At the r2SCAN+rVV10//rev-vdW-DF2 level, the reaction RuCp2(g) + 8/3 HCHO(g) → Ru(s) + 5 C2H2(g) + 8/3 CO(g) + 8/3 H2(g) (remark: this method missed its lab check, putting depositions too far uphill) shows an E_elec(products) − E_elec(reactants) of 12.44 eV, a ΔG_rxn (200 °C, each gas at 1 bar) of 6.57 eV, a ΔG_rxn (300 °C, each gas at 1 bar) of 5.53 eV and a ΔG_rxn (400 °C, each gas at 1 bar) of 4.48 eV.

According to DFT (r2SCAN), an Re atom occupying an Ti site in amorphous Ti₃₅Al₁₅N₅₀ (averaged over the different sites) (remark: not checked against measurements; a learned potential made the glass) has a formation energy of the substitutional atom, bulk Re and Ti references of 3.45 eV.

At the HSE06 on r2SCAN geometries level, a Zn atom (bonded to 4 O; 3.68 Å from the defect) at an O vacancy holding one H (charge -1; as H on metal; the missing O was bonded to 1 In, 1 Ga and 1 Zn; nearest metals Ga at 1.8 Å, Zn at 2.5 Å, In at 2.6 Å, Zn at 3.0 Å and In at 3.5 Å) in amorphous mixed oxide of indium, gallium and zinc in the atomic proportions 4:2:3 (remark: such values missed their lab check; a learned potential made the glass; it may ionize in a larger cell; metals trap two of the electrons, and in HSE06 such forms are almost never as stable as charge +1) shows a ⁶⁷Zn quadrupolar coupling constant C_Q of 26.2 MHz.

At the ωB97M-V/SMD//B3LYP-D4 level, the aqueous cleavage of the Zr-O bond of ZrF3-OSi(OH)3 (a cluster model of a silicate of Zr) by HCl (3 further explicit waters, etchant at 1 mol/L, its parts already together, a path on which the metal first binds the new group) (remark: this method missed its lab check; the metal has fewer neighbors than in many solids, so may react far more easily than its film; the metal may hold too few waters; ωB97M-V's barriers on metals are below measured ones; forms with a further bridge, which can be much lower, were left out) shows a gas-phase ΔEel part of the activation Gibbs energy at 25 °C of 46.4 kJ mol⁻¹, a ΔΔG‡_solv (continuum model, 25 °C) of -16.2 kJ mol⁻¹, a ZPE contribution to ΔG‡ at 25 °C of 3.4 kJ mol⁻¹, a ΔH_therm contribution to ΔG‡(25 °C) of -3.8 kJ mol⁻¹ and a −TΔ‡S (25 °C) of 9.3 kJ mol⁻¹.

According to rev-vdW-DF2, atomic H adsorbed on Rh(211) precovered with 2.2 (MeCp) per nm² (1.78 nm² cell) (remark: this method missed its lab check on clean surfaces) has an energy of formation from H₂(g) of -0.49 eV.

At the DFT (r2SCAN) level, the Si(Ge)–Si(Ge) center in alpha-quartz germanium oxide in P3₁21, no. 152 (charge 0, C1 symmetry, local vibrational mode: the 16th highest of 16, in a phonon gap) shows a fractional contribution to the mode's kinetic energy from the largest contributor of 4 oxygen atoms 1.63 Å from the defect's silicon of 0.15, a mode kinetic energy fraction on O at 1.63 Å from the defect Si atom (2nd highest value among 4 such neighbors) of 0.14, a fractional contribution to the mode's kinetic energy from the 3rd largest contributor of 4 oxygen atoms 1.63 Å from the defect's silicon of 0.12, a fractional contribution to the mode's kinetic energy from the largest contributor of 3 oxygen atoms 1.62 Å from the defect's silicon of 0.10, a mode kinetic energy fraction on O at 1.62 Å from the defect Si atom (2nd highest value among 3 such neighbors) of 0.09 and a 4th largest fractional contribution to the kinetic energy of the mode among the 4 oxygen atoms 1.63 Å from the defect's silicon atom of 0.08.

According to r2SCAN+rVV10, the band of the bend of OH bonded to Si (the lower in wavenumber of 2 such; 2 modes per cell) at the reacting site after the step O-H* + SiMe3(OMe) → O-SiMe2(OMe)* + CH4 on amorphous SiO2 with 4.1 OH per nm² (1.5 nm² cell) (remark: such values missed their lab check in r2SCAN+rVV10; one small patch, and a learned potential made the glass; the product may have lower forms) has an intensity-weighted mean harmonic frequency of 1090 cm-1.

At the rev-vdW-DF2 level, the band of the O-H stretch of hydrogen-bonded OH bonded to Si (the higher in wavenumber of 2 such; 2 modes per cell) at the reacting site after the step O-H* + Hf(NMe2)4 → O-Hf(NMe2)3* + HNMe2 on (0001) surface of β-Si₃N₄ bearing 6.0 OH and 6.0 NH per square nanometer (simulation cell of 1.5 nm²) (remark: the product may have lower forms) shows a mean bond distance of the stretching bonds of 0.990 angstrom.